Computed values

clean Si-Co-Si trilayer-terminated CoSi₂(111) with adsorbed CHF₃, associative (non-dissociative) adsorption at 0.91 nm⁻²; vdW-DF2 (remark: not checked against measurements); adsorption energy (negative if bound): -0.17 eV
gaseous BiPh3⁻, doublet, anion of: triphenylbismuth; ωB97X-D3(BJ) (remark: the ion is at best metastable); zero-point energy: 7.328 eV
surface reaction CHCHCHCCCHO_ads → CHCHCHCCCO_ads + H_ads on single-crystal Ru(101̄1); optB88-vdW//rev-vdW-DF2 (remark: not checked against measurements); reaction energy (each species adsorbed separately): 0.29 eV
amorphous SiO₂ surface with an OH density of 4.1 nm⁻², chlorotrimethylsilane adsorbed, 1.45 nm² supercell; transition-state theory on optB88-vdW//r²SCAN+rVV10 (remark: not checked against measurements; one patch of a glass that a learned potential made; the slab has a lower form); Arrhenius activation energy of molecular desorption (250 °C): 0.96 eV; log10 of the rate constant of molecular desorption in s⁻¹ (150 °C): 4.8; log10 of the rate constant of molecular desorption in s⁻¹ (250 °C): 7.0; log10 of the rate constant of molecular desorption in s⁻¹ (350 °C): 8.5; log10 of the rate constant of molecular desorption in s⁻¹ (450 °C): 9.5
melt-quenched amorphous InGaZnO₄ (quench rate 3 K/ps), O atom (bonded to 1 In, 1 Ga and 1 Zn; 3.07 Å from the defect) at interstitial H (charge +1; as a hydroxyl; nearest metals Zn at 2.5 Å, Zn at 2.6 Å, In at 2.7 Å, Zn at 2.9 Å and Zn at 3.0 Å); r2SCAN (remark: such values missed their lab check; a learned potential made the glass); quadrupole coupling C_Q of ¹⁷O: 5.13 MHz; field-gradient asymmetry η: 0.50
polar orthorhombic (Pca2_1) Hf₀.₅Zr₀.₅O₂, La on 6.25% of cation sites, Ce on 3.12% of cation sites, compensating O vacancies on 1.56% of O sites, 0 GPa, Zr₁₅Hf₁₄La₂CeO₆₃ quasirandom supercell, single configuration, single domain, 1-axis on the long axis, 3-axis on the polarization vector as defined from cubic fluorite; r²SCAN+rVV10 (remark: not checked against measurements); piezoelectric constant d33: -2.9 pm/V; piezoelectric constant d31: -1.6 pm/V; piezoelectric constant d32: -2.6 pm/V; piezoelectric constant d15: -2.6 pm/V; piezoelectric constant d24: 8.0 pm/V; piezoelectric constant d33,f of a clamped film (along c): -4.27 pm/V
amorphous In-Ga-Zn-O (In:Ga:Zn = 4:2:3), In atom (bonded to 5 O; 3.09 Å from the defect) at interstitial H (charge -1; as a hydroxyl; nearest metals Ga at 2.2 Å, Zn at 2.2 Å, Ga at 2.5 Å, Zn at 2.6 Å and In at 3.1 Å); HSE06 on r²SCAN geometries (remark: such values missed their lab check, which had only other elements; a learned potential made the glass; metals trap two of the electrons, and in HSE06 such forms are almost never as stable as charge +1; includes a lasting rearrangement of the glass); quadrupole coupling C_Q of ¹¹⁵In: 236 MHz
SiIOC(CH₃)(CHC(CH₃)(O))(a) fragmentation to acac(a) + SiI(a) on (110)-oriented CsCl-type RuSi with Ru and Si in the terminating layer, acac: acetylacetonate; rev-vdW-DF2 (remark: not checked against measurements); reaction energy (each species adsorbed separately): 0.47 eV
electron-induced dipolar dissociation of gaseous RuFCl₃ into Cl⁻ and RuFCl₂⁺; CCSD(T)//ωB97X-D3(BJ) (remark: not checked against measurements; some of this molecule's thresholds have a large triples correction; a ground state's spin is unsure); thermochemical threshold energy at 0 K: 8.59 eV
La in place of Hf at the 180° domain wall on (100) in polar orthorhombic (Pca21) HfO2, with the tetragonal pattern reversed and the polar layers in register, charge -1, defect at (0, 0, 0) of the non-polar parent's cell, one defect per 51 Å² of wall, wall moving with oxygen crossing the cation plane; LDA on r²SCAN+rVV10 geometries (remark: not checked against measurements; uncorrected for its images' field, which can attract the wall); barrier for the wall to step through the defect (easier direction): 0.038 eV; barrier for the wall to step through the defect (harder direction): 0.282 eV; highest overall climb for the wall to pass the defect (easier direction): 0.551 eV; highest overall climb for the wall to pass the defect (harder direction): 0.593 eV
Cu substituting for Ru at the metastable form of the coincidence interface of RuAl(110) with O-terminated α-quartz SiO2(0001), most stable site, one solute atom per 1.26 nm², matched at 10:6 surface cells, rotated by 0°, SiO2 strained by 1.1% and -1%; r2SCAN (remark: an idealized interface, with no sites tried inside the SiO2; the partner has distorted; the clean interface may be only metastable; the host has moments that may be an artifact; the interface was relaxed in a higher electronic state); shortest Cu-O distance from the solute: 2.04 Å; shortest Cu-Al distance from the solute: 2.46 Å; shortest Cu-Ru distance from the solute: 2.50 Å; Bader charge of the Cu solute: 0.07 e; Hirshfeld magnetic moment of the Cu solute: 0.01 μB; Voronoi volume of the Cu solute: 17.1 Å³
amorphous In-Ga-Zn oxide (In:Ga:Zn = 1:1:4), O atom (bonded to 4 Zn; 2.96 Å from the defect) at interstitial H (charge +1; as a hydroxyl; nearest metals Zn at 2.5 Å, Zn at 2.5 Å, Zn at 2.6 Å, Zn at 2.7 Å and Ga at 3.2 Å); LAK on r²SCAN geometries (remark: such values missed their lab check; a learned potential made the glass; the sign means little, as η is near 1); quadrupole coupling C_Q of ¹⁷O: -3.05 MHz